r²SCAN predicts that InPb (No. 166) has a phonon-limited resistivity at 300 K along the most conductive direction (r2SCAN) of 23.60 μΩ cm, a maximum-to-minimum directional resistivity ratio from the r²SCAN functional of 1.12, a phonon contribution to the resistivity at 77 K (Ziman formula, r2SCAN meta-GGA) of 5.98 μΩ cm, a temperature coefficient of resistivity (TCR) due to electron-phonon scattering at 300 K, calculated with r2SCAN of 0.336 % per K, a Drude mean free time of electrons at 300 K from the r2SCAN functional of 2.8 fs and a r2SCAN plasma frequency of 8.41 eV.
r²SCAN gives fcc copper a phonon-limited resistivity at 300 K along the most conductive direction (r2SCAN) of 1.69 μΩ cm.
r²SCAN gives theta-CuAl2 (I4/mcm) a phonon-limited resistivity at 300 K along the most conductive direction (r2SCAN) of 5.42 μΩ cm, a maximum-to-minimum directional resistivity ratio from the r²SCAN functional of 1.04, a phonon contribution to the resistivity at 77 K (Ziman formula, r2SCAN meta-GGA) of 0.68 μΩ cm, a temperature coefficient of resistivity (TCR) due to electron-phonon scattering at 300 K, calculated with r2SCAN of 0.382 % per K, a Drude mean free time of electrons at 300 K from the r2SCAN functional of 11.5 fs and a r2SCAN plasma frequency of 8.72 eV.
r²SCAN predicts that LiSc2Cd4Al (No. 123) has a phonon-limited resistivity at 300 K along the most conductive direction (r2SCAN) of 14.24 μΩ cm, a maximum-to-minimum directional resistivity ratio from the r²SCAN functional of 1.21, a phonon contribution to the resistivity at 77 K (Ziman formula, r2SCAN meta-GGA) of 2.99 μΩ cm, a temperature coefficient of resistivity (TCR) due to electron-phonon scattering at 300 K, calculated with r2SCAN of 0.355 % per K, a Drude mean free time of electrons at 300 K from the r2SCAN functional of 13.8 fs and a r2SCAN plasma frequency of 4.69 eV.
r²SCAN predicts that CaLuPd2 (Fm-3m) has a phonon-limited resistivity at 300 K along the most conductive direction (r2SCAN) of 7.17 μΩ cm, a maximum-to-minimum directional resistivity ratio from the r²SCAN functional of 1, a phonon contribution to the resistivity at 77 K (Ziman formula, r2SCAN meta-GGA) of 1.54 μΩ cm, a temperature coefficient of resistivity (TCR) due to electron-phonon scattering at 300 K, calculated with r2SCAN of 0.343 % per K, a Drude mean free time of electrons at 300 K from the r2SCAN functional of 17.3 fs and a r2SCAN plasma frequency of 6.28 eV.
r²SCAN predicts that Li2NiGa (No. 216) has a phonon-limited resistivity at 300 K along the most conductive direction (r2SCAN) of 8.28 μΩ cm, a maximum-to-minimum directional resistivity ratio from the r²SCAN functional of 1, a phonon contribution to the resistivity at 77 K (Ziman formula, r2SCAN meta-GGA) of 1.19 μΩ cm, a temperature coefficient of resistivity (TCR) due to electron-phonon scattering at 300 K, calculated with r2SCAN of 0.38 % per K, a Drude mean free time of electrons at 300 K from the r2SCAN functional of 12.3 fs and a r2SCAN plasma frequency of 6.93 eV.
r²SCAN gives Sc3BBi (No. 221) a phonon-limited resistivity at 300 K along the most conductive direction (r2SCAN) of 36.14 μΩ cm, a maximum-to-minimum directional resistivity ratio from the r²SCAN functional of 1, a phonon contribution to the resistivity at 77 K (Ziman formula, r2SCAN meta-GGA) of 4.82 μΩ cm, a temperature coefficient of resistivity (TCR) due to electron-phonon scattering at 300 K, calculated with r2SCAN of 0.38 % per K, a Drude scattering time τ at 300 K of 14.1 fs and a r2SCAN plasma frequency of 3.10 eV.
r²SCAN predicts that Ti2ReGa (No. 225) has a phonon-limited resistivity at 300 K along the most conductive direction (r2SCAN) of 39.16 μΩ cm, a maximum-to-minimum directional resistivity ratio from the r²SCAN functional of 1, a phonon contribution to the resistivity at 77 K (Ziman formula, r2SCAN meta-GGA) of 4.93 μΩ cm, a temperature coefficient of resistivity (TCR) due to electron-phonon scattering at 300 K, calculated with r2SCAN of 0.379 % per K, a Drude mean free time of electrons at 300 K from the r2SCAN functional of 19.4 fs and a r2SCAN plasma frequency of 2.54 eV.
r²SCAN predicts that Ti2AlC MAX phase (No. 194) has a phonon-limited resistivity at 300 K along the most conductive direction (r2SCAN) of 8.45 μΩ cm, a maximum-to-minimum directional resistivity ratio from the r²SCAN functional of 3.92, a resistivity due to phonon scattering at 77 K, calculated with Ziman's formula of 0.66 μΩ cm, a temperature coefficient of resistivity (TCR) due to electron-phonon scattering at 300 K, calculated with r2SCAN of 0.449 % per K, a Drude mean free time of electrons at 300 K from the r2SCAN functional of 27.8 fs and a r2SCAN plasma frequency of 3.95 eV.
r²SCAN predicts that LiZr3N4 (No. 221) has a phonon-limited resistivity at 300 K along the most conductive direction (r2SCAN) of 20.81 μΩ cm, a maximum-to-minimum directional resistivity ratio from the r²SCAN functional of 1, a phonon contribution to the resistivity at 77 K (Ziman formula, r2SCAN meta-GGA) of 1.30 μΩ cm, a temperature coefficient of the phonon-limited resistivity at 300 K of 0.48 % per K, a Drude mean free time of electrons at 300 K from the r2SCAN functional of 9.2 fs and a r2SCAN plasma frequency of 5.06 eV.
r²SCAN predicts that fluorite-type lanthanum dihydride has a phonon-limited resistivity at 300 K along the most conductive direction (r2SCAN) of 21.12 μΩ cm.
r²SCAN predicts that SrPd5 (No. 191) has a phonon-limited resistivity at 300 K along the most conductive direction (r2SCAN) of 17.35 μΩ cm, a maximum-to-minimum directional resistivity ratio from the r²SCAN functional of 1.31, a phonon contribution to the resistivity at 77 K (Ziman formula, r2SCAN meta-GGA) of 4.14 μΩ cm, a temperature coefficient of resistivity (TCR) due to electron-phonon scattering at 300 K, calculated with r2SCAN of 0.347 % per K, a Drude mean free time of electrons at 300 K from the r2SCAN functional of 10.9 fs and a r2SCAN plasma frequency of 4.67 eV.
r²SCAN predicts that HfGeTe (No. 129) has a phonon-limited resistivity at 300 K along the most conductive direction (r2SCAN) of 19.87 μΩ cm, a maximum-to-minimum directional resistivity ratio from the r²SCAN functional of 5.67, a phonon contribution to the resistivity at 77 K (Ziman formula, r2SCAN meta-GGA) of 4.38 μΩ cm, a temperature coefficient of resistivity (TCR) due to electron-phonon scattering at 300 K, calculated with r2SCAN of 0.359 % per K, a Drude mean free time of electrons at 300 K from the r2SCAN functional of 22.8 fs and a r2SCAN plasma frequency of 2.80 eV.
r²SCAN gives MgIr4Al3 (No. 229) a phonon-limited resistivity at 300 K along the most conductive direction (r2SCAN) of 1.62 μΩ cm, a maximum-to-minimum directional resistivity ratio from the r²SCAN functional of 1, a resistivity due to phonon scattering at 77 K, calculated with Ziman's formula of 0.22 μΩ cm, a temperature coefficient of resistivity (TCR) due to electron-phonon scattering at 300 K, calculated with r2SCAN of 0.39 % per K, a Drude mean free time of electrons at 300 K from the r2SCAN functional of 82.5 fs and a r2SCAN plasma frequency of 6.04 eV.
r²SCAN predicts that Sr2Au (No. 139) has a phonon-limited resistivity at 300 K along the most conductive direction (r2SCAN) of 16.03 μΩ cm, a maximum-to-minimum directional resistivity ratio from the r²SCAN functional of 1.09, a phonon contribution to the resistivity at 77 K (Ziman formula, r2SCAN meta-GGA) of 3.89 μΩ cm, a temperature coefficient of resistivity (TCR) due to electron-phonon scattering at 300 K, calculated with r2SCAN of 0.34 % per K, a Drude mean free time of electrons at 300 K from the r2SCAN functional of 14.8 fs and a r2SCAN plasma frequency of 4.41 eV.
r²SCAN gives ZrNiAl-type LaPdSn a phonon-limited resistivity at 300 K along the most conductive direction (r2SCAN) of 31.78 μΩ cm, a maximum-to-minimum directional resistivity ratio from the r²SCAN functional of 1.95, a phonon contribution to the resistivity at 77 K (Ziman formula, r2SCAN meta-GGA) of 9.71 μΩ cm, a temperature coefficient of resistivity (TCR) due to electron-phonon scattering at 300 K, calculated with r2SCAN of 0.34 % per K, a Drude scattering time τ at 300 K of 23.8 fs and a r2SCAN plasma frequency of 2.09 eV.
r²SCAN gives BaNiSn3 (No. 107) a phonon-limited resistivity at 300 K along the most conductive direction (r2SCAN) of 18.49 μΩ cm, a maximum-to-minimum directional resistivity ratio from the r²SCAN functional of 1.44, a phonon contribution to the resistivity at 77 K (Ziman formula, r2SCAN meta-GGA) of 4.00 μΩ cm, a temperature coefficient of resistivity (TCR) due to electron-phonon scattering at 300 K, calculated with r2SCAN of 0.35 % per K, a Drude mean free time of electrons at 300 K from the r2SCAN functional of 13.5 fs and a r2SCAN plasma frequency of 4.19 eV.
r²SCAN gives CaYCdIn (No. 216) a phonon-limited resistivity at 300 K along the most conductive direction (r2SCAN) of 20.25 μΩ cm, a maximum-to-minimum directional resistivity ratio from the r²SCAN functional of 1, a phonon contribution to the resistivity at 77 K (Ziman formula, r2SCAN meta-GGA) of 4.09 μΩ cm, a temperature coefficient of resistivity (TCR) due to electron-phonon scattering at 300 K, calculated with r2SCAN of 0.35 % per K, a Drude mean free time of electrons at 300 K from the r2SCAN functional of 15.3 fs and a r2SCAN plasma frequency of 3.98 eV.
r²SCAN predicts that Hf2Zn (I4/mmm) has a phonon-limited resistivity at 300 K along the most conductive direction (r2SCAN) of 26.26 μΩ cm, a maximum-to-minimum directional resistivity ratio from the r²SCAN functional of 1.82, a phonon contribution to the resistivity at 77 K (Ziman formula, r2SCAN meta-GGA) of 5.84 μΩ cm, a temperature coefficient of resistivity (TCR) due to electron-phonon scattering at 300 K, calculated with r2SCAN of 0.35 % per K, a Drude mean free time of electrons at 300 K from the r2SCAN functional of 8.4 fs and a r2SCAN plasma frequency of 4.33 eV.
r²SCAN gives Sc3SnB (No. 221) a phonon-limited resistivity at 300 K along the most conductive direction (r2SCAN) of 55.74 μΩ cm, a maximum-to-minimum directional resistivity ratio from the r²SCAN functional of 1, a phonon contribution to the resistivity at 77 K (Ziman formula, r2SCAN meta-GGA) of 6.12 μΩ cm, a temperature coefficient of resistivity (TCR) due to electron-phonon scattering at 300 K, calculated with r2SCAN of 0.42 % per K, a Drude scattering time τ at 300 K of 38.0 fs and a r2SCAN plasma frequency of 1.52 eV.
r²SCAN predicts that Ni3CdInS2 (No. 166) has a phonon-limited resistivity at 300 K along the most conductive direction (r2SCAN) of 11.66 μΩ cm, a maximum-to-minimum directional resistivity ratio from the r²SCAN functional of 2.99, a phonon contribution to the resistivity at 77 K (Ziman formula, r2SCAN meta-GGA) of 2.31 μΩ cm, a temperature coefficient of resistivity (TCR) due to electron-phonon scattering at 300 K, calculated with r2SCAN of 0.375 % per K, a Drude scattering time τ at 300 K of 22.3 fs and a r2SCAN plasma frequency of 3.83 eV.
r²SCAN gives Ba2PtIrN2 (No. 123) a phonon-limited resistivity at 300 K along the most conductive direction (r2SCAN) of 1.50 μΩ cm, a maximum-to-minimum directional resistivity ratio from the r²SCAN functional of 19.26, a phonon contribution to the resistivity at 77 K (Ziman formula, r2SCAN meta-GGA) of 0.67 μΩ cm, a temperature coefficient of resistivity (TCR) due to electron-phonon scattering at 300 K, calculated with r2SCAN of 0.418 % per K, a Drude mean free time of electrons at 300 K from the r2SCAN functional of 44.1 fs and a r2SCAN plasma frequency of 5.21 eV.
r²SCAN predicts that LaCuIn (No. 189) has a phonon-limited resistivity at 300 K along the most conductive direction (r2SCAN) of 53.98 μΩ cm.
r²SCAN gives AlB2-type ThAl2 a phonon-limited resistivity at 300 K along the most conductive direction (r2SCAN) of 16.71 μΩ cm, a maximum-to-minimum directional resistivity ratio from the r²SCAN functional of 1.49, a phonon contribution to the resistivity at 77 K (Ziman formula, r2SCAN meta-GGA) of 2.77 μΩ cm, a temperature coefficient of the phonon-limited resistivity at 300 K of 0.38 % per K, a Drude mean free time of electrons at 300 K from the r2SCAN functional of 57.6 fs and a r2SCAN plasma frequency of 2.13 eV.